Calculated properties

interstitial oxygen near the interface between amorphous HfO2 and monolayer WSe2, 6.8 Å inside a-HfO2 from interface 2, Hf coordination number 3 (q = 0) and 3 (q = -2) | r2SCAN+rVV10 (remark: one site in one model; one charge is only metastable; the defect moves or rebonds away from this site; its depth differs with its charge; the same calculation in HSE06 missed its lab check) | energy separation from the monolayer WSe2 VBM up to the (0/-2) transition level: -1.16 eV
near-interface Se vacancy in the amorphous Al2O3/monolayer WSe2 stack, d = 1.6 Å from interface 1 into ML WSe2 | r2SCAN+rVV10 (remark: one site in one model; includes a wider rearrangement of the stack; the same calculation in HSE06 missed its lab check) | energy separation from the monolayer WSe2 VBM up to the (0/-1) transition level: 1.07 eV